clean (101̄0) surface of AlN, C atom (in C6H18HfN3; bonded to 3 H and N; C-N 1.48 Å; one of 5 alike) of the adsorbed product of the step Hf(NMe2)4 → Hf(NMe2)3* + NMe2*, coverage 1.08 per nm²; r2SCAN+rVV10 (remark: the product may have lower forms); distance from C to its nearest bonded H neighbour 1.09 Å; d_max(C–H) 1.10 Å; Δz above the uppermost heavy atom of the adsorbate-free surface 2.5 Å
hydroxylated monoclinic HfO₂(1̄11) surface (2.3 terminal OH/nm², 2.3 bridging OH/nm²), C atom (in C7H11HfN; bonded to 3 H and N; one of 2 alike) of the adsorbed product of the step O-H* + O-Hf(C5H5)(NMe2)2* → (O)2Hf(C5H5)(NMe2)* + HNMe2 (earlier: HfCp(NMe2)3 binds at O-H and loses NMe2 as HNMe2), coverage 0.76 per nm²; r2SCAN+rVV10 (remark: the product may have lower forms); distance from C to its nearest bonded H neighbour 1.09 Å; d_max(C–H) 1.10 Å; C–N bond length 1.47 Å; Δz above the uppermost heavy atom of the adsorbate-free surface 1.5 Å
gaseous bis(tert-butyl)tellurium (Te(tBu)2), C atom (bonded to 3 H and C; one of 6 alike), isolated molecule; r2SCAN+rVV10; distance from C to its nearest bonded H neighbour 1.09 Å; d_max(C–H) 1.10 Å; C-C bond distance 1.53 Å
bare wurtzite ZnO(101̄0) surface, C atom (in C9H24HfN3; bonded to 3 H and N; one of 3 alike) of the adsorbed product of the step Hf(NEtMe)4 → Hf(NEtMe)3* + NEtMe*, coverage 0.75 per nm²; r2SCAN+rVV10 (remark: the product may have lower forms); distance from C to its nearest bonded H neighbour 1.09 Å; d_max(C–H) 1.10 Å; C–N bond length 1.48 Å; Δz above the uppermost heavy atom of the adsorbate-free surface 2.2 Å
gaseous cyclohexene, C atom (bonded to 2 H and 2 C; C-C 1.50 to 1.53 Å; one of 2 alike), isolated molecule; r2SCAN+rVV10; distance from C to its nearest bonded H neighbour 1.09 Å; d_max(C–H) 1.10 Å
Ru(0001) (clean surface), C atom (bonded to 3 H and N; one of 8 alike) of intact adsorbed Mo(NMe2)4, coverage 0.99 per nm²; r2SCAN+rVV10; distance from C to its nearest bonded H neighbour 1.09 Å; d_max(C–H) 1.11 Å; C–N bond length 1.47 Å; Δz above the uppermost heavy atom of the adsorbate-free surface 2.9 Å
W(110) (clean surface), C atom (bonded to 3 H and N; one of 4 alike) of intact adsorbed SiMe2(NMe2)2, coverage 0.88 per nm²; r2SCAN+rVV10 (remark: at best metastable, as a reacted form is lower); distance from C to its nearest bonded H neighbour 1.09 Å; d_max(C–H) 1.10 Å; C–N bond length 1.49 Å; Δz above the uppermost heavy atom of the adsorbate-free surface 3.0 Å
Mo(110) (clean surface), C atom (in C8H10O2Ru; bonded to 3 H and C; one of 2 alike) of reacted tricarbonyl(2,3-dimethylbutadiene)ruthenium (split into C8H10O2Ru (on Mo) and CO (on Mo)), coverage 0.89 per nm²; r2SCAN+rVV10 (remark: other products may be lower); distance from C to its nearest bonded H neighbour 1.09 Å; d_max(C–H) 1.10 Å; C-C bond distance 1.50 Å; Δz above the uppermost heavy atom of the adsorbate-free surface 5.0 Å